Computed values

Crystal; Symmetry; Case; Theory; Remark; Result; experiment
(110) Pb₃S₂Se surface; I4/mmm; 9.1 Å film; PBE; -; conduction band minimum below the vacuum level 3.62 eV; -
KI; Fm-3m; (001) surface, 14.4 Å film; MACE-MPA-0 (machine-learned potential); -; surface formation energy 0.09 J m-2; surface energy = 0.139 J/m² ((001) face, extrapolated to 0 K, cleavage or contact angle)
(010) Mg₃ZnCd₂Te₆ surface; Cm; 13.6 Å film; CHGNet 0.3.0 (machine-learned potential); -; surface formation energy 0.14 J m-2; -
ordered ZnSe₀.₅S₀.₅; P4̄m2; -; LDA; -; "elastic constant C44 46.62 GPa; Poisson's ratio (Hill) 0.311; longitudinal sound speed in the polycrystalline material 4.999 km s⁻¹; speed of sound (shear waves, polycrystal) 2.619 km s⁻¹; Debye temperature Θ_D from the average sound velocity 320.1 K"; -
CdZnSe2; P-4m2; neutral Zn-on-Cd antisite, 32-atom cell, from the pure elements; PET-OMat-S (machine-learned potential); -; formation energy E_f -0.15 eV; -
SnGeBi4Se4Te4; -; neutral Se vacancy (site 1 of 4) in a sheet, 28-atom cell; LDA; doubtful; valence band maximum below the vacuum level 5.08 eV; -
PbCdSSe; R3m; (11-20) surface, 6.3 Å film; PBE; -; valence band maximum below the vacuum level 5.37 eV; -
MnCo; Pm-3m; (110) surface, 4.0 Å film; PBEsol; -; surface formation energy 2.80 J m-2; -